Task: estimate the ωB97M-V//ωB97X-D3(BJ) result for the gas-phase ion-pair formation e⁻ + Mo(O)EtCl → MoEtCl⁺ + O⁻ + e⁻ (remark: not checked against measurements; unsure, as CCSD(T) disagrees; a ground state's spin is unsure).
Answer: Eth (thermochemical, 0 K) 12.40 eV